- CuLa2LiO6 (space group R-3): r²SCAN calculated band gap 0.59 eV
- Y2Gd2K2O3NI5 (space group C2/m): HSEsol calculated band gap 2.35 eV
- BiMg2I (space group I-42d): HSE06 with spin-orbit coupling calculated band gap 1.19 eV
- Ba6Ge14Si9TeO54 (space group P3): HSE06 calculated band gap 3.55 eV